Calculated properties

Calculations on FGdHI (R-3m) with r²SCAN yield a net spin moment of 0.00 μ_B/atom.